compound; case; theory; remark; C_Q (e²qQ/h) of ¹¹⁵In [MHz]
low-density a-InGaZnO4 (ρ = 4.75 g/cm³); In atom (bonded to 5 O at 2.06 to 2.32 Å), quenched, defect-free, sample ID 3; HSE06 on r2SCAN geometries; "such values missed their lab check, which had only other elements; a learned potential made the glass; the sign means little, as η is near 1"; 204